First-principles data

Calculations on Hf4AlGaN2 [#10] with SCAN+rVV10 (remark: doubtful: it includes the strain energy of another functional's geometry) yield an energy of mixing from Hf2GaN and Hf2AlN in the R-3m structure of 0.420 meV/atom.

With SOGGA11, we obtain for a substitutional P impurity at the C site (next to 3 Ta and 3 Ti) in Ti2TaAlC2 [#164] (1 out of 16) (remark: doubtful) a substitution energy of 1.88 eV.

With r2SCAN, we obtain for IrIn3 [#63] a lattice constant a of 3.999 Å, a lattice constant b of 9.610 Å and a lattice constant c of 8.707 Å.

Calculations on the (11-20) facet of KIrF6 (potassium hexafluoroiridate(V)) [#166] (film 7.6 angstroms in thickness) with HSE06 yield an electron affinity of 6.64 eV.

Calculations on In3Ga2AsSb4 [#8] with PBEsol yield a bulk modulus of 48 GPa.

With HSE06, we obtain for a substitutional F impurity at the O site (site 1 of 3) in Li3MnO4 (lithium hypomanganate) [#31] (6.25% F doping) a lattice constant a of 6.245 Å, a lattice constant b of 5.422 Å, a lattice constant c of 4.938 Å, a mean distance from the doped site to its nearest neighbour of 1.904 Å and a change in volume per atom of 0.844 %.

With HSE06, we obtain for a substitutional Ru impurity at the Cu site in spinel GeCu2O4 (1 out of 8) a computed gap between filled and empty levels of 0.572 eV, a net spin moment of the cell of 1 μB and a largest spin moment on one atom of 1.702 μB.

With MACE-MPA-0 (machine-learned potential), we obtain for CaNi2Ga2 [Fmmm] a volume of 17.1 Å³ per atom.

Calculations on a substitutional P impurity at the Sn site (site 1 of 2) in SnGe3Si [#160] (1 out of 6) with r2SCAN yield a lattice constant a of 4.068 Å, a lattice constant c of 50.35 Å, a mean distance from the doped site to its 4 nearest neighbours of 2.401 Å and a change in volume per atom of -1.847 %.

Calculations on the (010) facet of In3Ga2As4Sb [#8] (film 8.5 angstroms in thickness) with HSE06 yield an electron affinity of 3.69 eV.

With PBEsol, we obtain for CaMnGe2O7 [#5] a largest spin moment on one atom of 2.483 μB.

Calculations on a neutral Mo monovacancy in MoCoGe4 [#26] (calculated in a cell of 24 atoms) with HSE06 yield a density of states within about 0.4 eV of the Fermi level of 0.294 states/eV per atom.

With r2SCAN, we obtain for a neutral Zn monovacancy (site 3 of 3) in KNaZn3O4 [#8] (calculated in a cell of 27 atoms) a mean outward shift of the defect site's first shell of neighbours of 0.220 Å and a largest shift of a host atom of 0.360 Å.

Calculations on a sheet of WMo2ReSe8 [Pm] (3 layers) with r2SCAN+D3(BJ)-ATM yield a computed band gap of 0.00 eV.

With r2SCAN, we obtain for Hf3Ni2SiGe3 [#8] a mean distance from Si to its 3 nearest neighbours of 2.358 Å and a mean distance from Ge to its 3 nearest neighbours of 2.365 Å.

Calculations on the neutral Al self-interstitial in Y4AlCl5 [#2] (calculated in a cell of 30 atoms) with r2SCAN yield a density of states within about 0.4 eV of the Fermi level of 0.392 states/eV per atom.

With r2SCAN, we obtain for Cu substituting for Ge in A15 Mo3Ge [Pm-3n] (1 in 8) a density of states within about 0.4 eV of the Fermi level of 0.470 states/eV per atom.

Calculations on PbSb2O6 (lead metaantimonate) [#162] with MACE-MPA-0 (machine-learned potential) yield an energy of formation of -1.61 eV per atom.

With r2SCAN, we obtain for a film with its surfaces parallel to the (001) planes of GeO2 (germanium oxide) (~10 Å thick, outermost O replaced by Se) a computed band gap of 0.00 eV.

With optB88-vdW, we obtain for a neutral B interstitial in La3Rh9B2Ge [P-3m1] (30-atom cell) a density of states within about 0.4 eV of the Fermi level of 0.365 states/eV per atom.

With r2SCAN-L, we obtain for a neutral Ge antisite on the Ta site (14-fold site) in Hf2Ta3Ge4 [#14] (calculated in a cell of 36 atoms) a density of states within about 0.4 eV of the Fermi level of 0.371 states/eV per atom.

Calculations on Sr5Ga2 [C2/c] with PBEsol yield a volume of 38.7 Å³ per atom.

Calculations on the (110) facet of VCr [#74] (film 5.8 angstroms in thickness) with r2SCAN yield a mean distance to the nearest neighbour of 2.361 Å, a distance between the film's outermost nuclei of 4.487 Å and a shortest distance between two atoms of 2.329 Å.

Calculations on V2WSi6 [#21] with HSE06 yield an energy of formation of -0.47 eV per atom.